{"formula": "lanthanum nickel aluminum germanide LaNiAl₄Ge₂", "sg": "R3̄m", "xc": "DFT-PBEsol", "density of states within about 0.2 eV of the Fermi energy [states/eV per atom]": 0.234, "G_Hill [GPa]": 53.98, "Young's modulus E in the Hill approximation [GPa]": 134.9, "c11 [GPa]": 169.2, "c12 [GPa]": 52.60, "c13 [GPa]": 50.35}
{"formula": "Ti3Au3Zn3AlGa2", "sg": "P-1", "xc": "DFT (LDA)", "formation energy per atom [eV per atom]": -0.45}
{"formula": "Li6NCl3", "sg": "P-3m1", "case": "(11-20) surface, 7.2 Å film", "xc": "r²SCAN+D3(BJ)", "theoretical energy band gap [eV]": 2.10}
{"formula": "Hf5ZrSn2Ge", "sg": "Amm2", "xc": "TM", "average volume per atom [Å^3/atom]": 20.9}
{"formula": "GdPtSi", "sg": "I41md", "case": "(110) surface, 4.3 Å film", "xc": "hybrid DFT (HSE06)", "magnetization M [μB/atom]": 2.50}
{"formula": "Sc₄TiAl₃ intermetallic", "sg": "P4/mmm", "case": "neutral missing titanium atom (v_{Ti}), 32-atom supercell", "xc": "rev-vdW-DF2", "density of states within about 0.4 eV of the Fermi energy [states/eV per atom]": 0.778, "spin polarization near E_F [%]": 1.57, "net μ_spin per cell [Bohr magnetons]": 8.627, "maximum local spin moment [Bohr magnetons]": 1.505}
{"formula": "Pt4S2Se3Te3", "sg": "Pm", "case": "neutral Se-on-Te antisite (site 3 of 3), 24-atom cell", "xc": "DFT (LDA)", "density of states within about 0.4 eV of the Fermi energy [states/eV per atom]": 0.303}
{"formula": "NiGeP₃", "sg": "Cc", "case": "neutral boron interstitial defect (Bᵢ), 30-atom supercell", "xc": "r²SCAN+rVV10", "density of states within about 0.4 eV of the Fermi energy [states/eV per atom]": 0.302}
{"formula": "Ag₂CuZn₃ intermetallic", "sg": "Cmmm", "case": "(010)-oriented surface, slab thickness = 6.3 Å", "xc": "HSE12", "work function Φ [eV]": 4.41}
{"formula": "Ta₂W₄CN₅", "sg": "P3m1", "xc": "DFT (r2SCAN)", "formation energy per atom [eV per atom]": -0.58}
{"formula": "BaPtZn₃ intermetallic", "sg": "I4mm", "case": "silver on the zinc site (Ag_{Zn}) (5-fold site), 1 of 15 replaced", "xc": "DFT (r2SCAN)", "density of states within about 0.4 eV of the Fermi energy [states/eV per atom]": 0.476}
{"formula": "tin mercury selenide Sn₂HgSe₃", "sg": "C2/c", "xc": "PET-MAD-S 1.6 (machine-learned potential)", "formation energy per atom [eV per atom]": -0.30}
{"formula": "Ti₄RhAg intermetallic", "case": "(110)-oriented film, approximately 8 Å thick, with Cu on the outermost Rh sites", "xc": "HISS", "magnetization M [μB/atom]": 0.37}
{"formula": "TaNb₂Si₅Ge", "sg": "P1", "xc": "PET-OMAD-S (machine-learned potential)", "G_Hill [GPa]": 119.0, "Young's modulus E in the Hill approximation [GPa]": 287.9, "maximum phonon frequency at Γ (simulation cell) [cm-1]": 383.2, "mixing enthalpy with respect to C222 TaNb₂Ge₆ and C222 TaNb₂Si₆ [meV per atom]": 6.589, "Poisson's ratio ν_H in the Hill approximation": 0.209, "polycrystalline P-wave velocity [km/s]": 6.649}
{"formula": "Cu2ZrF8", "sg": "I422", "case": "(101) surface, 4.7 Å film", "xc": "hybrid DFT (HSE06)", "electron affinity (EA) [eV]": 4.66}
{"formula": "ordered MgTe₀.₇₅S₀.₂₅", "sg": "Amm2", "xc": "PET-MAD-S 1.6+D3(BJ) (machine-learned potential)", "average volume per atom [Å^3/atom]": 31.3}
{"formula": "LaPtAuGa₂ intermetallic", "sg": "P4/nmm", "xc": "DFT (r2SCAN)", "formation energy per atom [eV per atom]": -0.94}
{"formula": "Mg₂SiO₄", "sg": "P3̄m1", "case": "scandium on the magnesium site (Sc_{Mg}) (site 1 of 2), 1 of 8 replaced", "xc": "hybrid DFT (HSE06)", "theoretical widest band gap in the vicinity of the Fermi level [eV]": 5.529, "theoretical highest occupied to lowest unoccupied eigenvalue gap [eV]": 0.621, "net μ_spin per cell [Bohr magnetons]": 1, "maximum local spin moment [Bohr magnetons]": 0.696, "experimental value": "undoped Mg2SiO4 (forsterite, Pnma): band gap 8.8 eV (298 K, approximate value)"}
{"formula": "TaZn₂Ga₄ intermetallic", "sg": "I4/mmm", "case": "neutral interstitial gallium (Gaᵢ), vs. pure elements, 28 atoms/cell", "xc": "r²SCAN+D3(BJ)-ATM", "remark": "doubtful", "ΔE_f [eV]": 1.00}
{"formula": "La₅Pd₂Au intermetallic", "sg": "I4/mcm", "case": "neutral missing lanthanum atom (v_{La}) (12-fold site), vs. pure elements, 32 atoms/cell", "xc": "DFT-PBEsol", "ΔE_f [eV]": 1.41}
{"formula": "Ag₂CdGeSe₃Te", "sg": "Amm2", "xc": "DFT (r2SCAN)", "average volume per atom [Å^3/atom]": 28.0}
{"formula": "niobium sulfide Nb₃S₄", "sg": "P3̄m1", "xc": "BEEF-vdW", "density of states within about 0.4 eV of the Fermi energy [states/eV per atom]": 0.323}
{"formula": "barium aluminum germanide Ba₃Al₂Ge₂", "sg": "Immm", "xc": "BEEF-vdW", "theoretical energy band gap [eV]": 0.00}
{"formula": "vanadium nitride VN", "sg": "I4₁md", "case": "(110)-oriented surface, slab thickness = 4.7 Å", "xc": "HISS", "electron affinity (EA) [eV]": 2.53}
{"formula": "Y₃CoAl₃Sn₂ intermetallic", "sg": "P6̄2m", "xc": "MACE-MPA-0 (machine-learned potential)", "average volume per atom [Å^3/atom]": 21.5}
{"formula": "Cd₄HgSe₂Te₃", "sg": "Cm", "case": "arsenic on the tellurium site (As_{Te}) (site 2 of 3), 1 of 9 replaced", "xc": "MS-B86bl", "remark": "doubtful: the moment doesn't fit the electron count, so bands are partly filled on this k-mesh", "theoretical highest occupied to lowest unoccupied eigenvalue gap [eV]": 0.000}
{"formula": "hafnium zirconium niobium nitride HfZrNb₂N₄", "sg": "P3m1", "case": "neutral missing hafnium atom (v_{Hf}), vs. pure elements, 32 atoms/cell", "xc": "DFT-PBEsol", "ΔE_f [eV]": 3.20}
{"formula": "scandium carbide Sc₈C₅", "sg": "C2/m", "xc": "DFT (r2SCAN)", "density of states within about 0.4 eV of the Fermi energy [states/eV per atom]": 0.505}
{"formula": "Ba₂Au intermetallic", "sg": "I4/mcm", "case": "(100)-oriented surface, slab thickness = 3.9 Å", "xc": "DFT-PBEsol", "theoretical energy band gap [eV]": 0.00}
{"formula": "B2 GdAl", "xc": "hybrid DFT (HSE06)", "magnetization M [μB/atom]": 3.56}
{"formula": "tantalum molybdenum oxide TaMoO₄", "sg": "Cmmm", "case": "(100)-oriented surface, slab thickness = 6.9 Å", "xc": "hybrid DFT (HSE06)", "theoretical energy band gap [eV]": 0.00}
{"formula": "Ti₃Cu₄ intermetallic", "sg": "I4/mmm", "case": "tungsten on the titanium site (W_{Ti}) (10-fold site), 1 of 15 replaced", "xc": "DFT-PBEsol", "remark": "doubtful", "net μ_spin per cell [Bohr magnetons]": 0.000}